Within PBEsol ΔSCF on r²SCAN+rVV10 geometries, a C atom (in C6H16NSi; bonded to 2 H, N and C; one of 2 alike) of the adsorbed product of the step O-H* + SiMe3(NEt2) → O-SiMe2(NEt2)* + CH4 on (101) surface of α-cristobalite SiO$_2$ with a single-silanol density of 4.9 nm⁻² (surface coverage 0.61 nm⁻²) (remark: its lab check passed, but had no case like this; the product may have lower forms) is found to have an E$_B$(C 1s) (adsorbate-free surface E$_{vac}$ = 0, calibrated to one experimental line) of 291.15 eV. A C atom (bonded to 3 H and N; one of 4 alike) of intact adsorbed SiMe2(NMe2)2 on monoclinic HfO$_2$($\bar{1}$11) fluorinated to 18.3 F atoms/nm² (surface coverage 0.76 nm⁻²) was studied in HSE06 ΔSCF on r²SCAN+rVV10 geometries (remark: its lab check passed, but had no case like this; the surface is metastable, as it has a lower form; a bond of the surface opens), where its E$_B$(C 1s) (adsorbate-free surface E$_{vac}$ = 0, calibrated to one experimental line) equals 293.01 eV. A C atom (bonded to 3 H and N; one of 8 alike) of intact adsorbed Ti(NMe2)4 on Ru(0001), with a quarter layer of O in hcp hollows (2×2) (coverage 0.99 per nm²) was studied in PBEsol ΔSCF on r²SCAN+rVV10 geometries (remark: its lab check passed, but had no case like this), where its C 1s BE (vs. E$_F$, one-point calibration to experiment) equals 285.13 eV. A C atom (in CH3; bonded to 3 H, and to 3 Mo of the surface) of reacted InMe3 (split into CH3In (on Mo) and 2 × CH3 (on Mo)) on 0.5 ML O(3-fold hollow)/Mo(110)-(2×1) (surface coverage 0.89 nm⁻²) was studied in r²SCAN ΔSCF on r²SCAN+rVV10 geometries (remark: its lab check passed, but had no case like this; other products may be lower), where its C 1s BE (vs. E$_F$, one-point calibration to experiment) equals 283.96 eV. A C atom (bonded to 3 C and Sr; one of 10 alike) of gaseous bis(pentamethylcyclopentadienyl)strontium (Sr(C5Me5)2) (in the isolated-molecule limit) was studied in PBEsol ΔSCF on r²SCAN+rVV10 geometries (remark: its lab check passed, but lacked some of these elements), where its C 1s BE (vs. E$_{vac}$, one-point calibration to experiment) equals 288.94 eV and its C 1s core-level shift with respect to C bound to 4 H atoms in gaseous CH$_4$ equals -1.90 eV. Within r²SCAN ΔSCF on r²SCAN+rVV10 geometries, a C atom (in C3H6O; bonded to O and 2 C, and to Si of the surface) of reacted acetone (inserted into a surface Si-Si bond) on dimerized Si(100) (2×1) with a monolayer of Cl, one on each dimer atom (surface coverage 0.85 nm⁻²) (remark: other products may be lower) is found to have an E$_B$(C 1s) (adsorbate-free surface E$_{vac}$ = 0, calibrated to one experimental line) of 291.10 eV. Within HSE06 ΔSCF on r²SCAN+rVV10 geometries, a C atom (bonded to H, O and 2 C; C-O 1.43 Å, C-C 1.52 Å; one of 3 alike) of intact adsorbed Ti(OiPr)4 on hydroxylated α-Al$_2$O$_3$ (0001) facet with bridge-bonded OH at a surface concentration of 15.3/nm² (surface coverage 0.73 nm⁻²) (remark: its lab check passed, but had no case like this) is found to have an E$_B$(C 1s) (adsorbate-free surface E$_{vac}$ = 0, calibrated to one experimental line) of 290.95 eV. Within PBEsol ΔSCF on r²SCAN+rVV10 geometries, a C atom (in C9H9O3Ru; bonded to O and Ru, and to Pt of the surface; one of 2 alike) of the adsorbed product of the step Ru(dmbd)(CO)3 → C9H9O3Ru* + H* (Ru(dmbd)(CO)3 dissociates at a C-H bond of one of the diene's methyls; dmbd = 2,3-dimethylbutadiene) on pristine platinum (111) substrate (surface coverage 0.94 nm⁻²) (remark: its lab check passed, but had no case like this; the program warned about the relaxation's electronic state; the product may have lower forms) is found to have a C 1s BE (vs. E$_F$, one-point calibration to experiment) of 285.89 eV.